- ScMo₂Fe₉ (No. 166): r²SCAN Mo NQCC (absolute value) 2.23 MHz, highest Mo NQR frequency 0.670 MHz
- Na₂PaNpTe₄ (No. 10): r2SCAN+rVV10 N(EF) with SOC 0.35 per eV per atom
- CuFeF₆ (No. 148): HSE calculated bandgap energy 3.1 eV
- Li₃CaVN₃ (No. 148): r²SCAN Ca NQCC (absolute value) 1.43 MHz, highest Ca NQR frequency 0.306 MHz, electric field gradient Vzz at V 10.1 ×10²¹ V/m², V-site field-gradient asymmetry parameter 0.00, V NQCC (absolute value) 12.8 MHz, highest V NQR frequency 2.73 MHz